First-principles data

- TeSe2 [C2/m], uniaxially strained by -1% along [001]: optPBE-vdW (remark: without LO-TO splitting) highest phonon wavenumber at q = 0 (without LO–TO splitting) 196 cm-1
- Al2CO [P-4m2], (001) biaxial strain, ε∥ = +2%, ε⊥ = 0: LDA strain energy Es 10.66 meV per atom, avg. in-plane stress (+ = tension) 7.883 GPa